## Ti(N(CH3)2)4/Si2H6 thermal ALD process for TiSi2 on Si-terminated TiSi2(111) (C54 phase), doses: 10 Pa for 2 s then 100 Pa for 10 s, with 5 s purges
a mean-field microkinetic model on optB88-vdW//rev-vdW-DF2 (worse than guessing on published processes) results
remark: this model missed its lab check; growth from the precursor alone may be false; the model has no sink for the precursor's carbon, so any that stays limits growth; saturation is unsure, as dense layers rebuild the surface; no growth of TiSi2, with solid SiC favoured; that may be false, as this functional puts deposition too far uphill
net GPC (Si, 100 °C): 0.00 atoms/nm²
net GPC (Ti, 100 °C): 0.00 atoms/nm²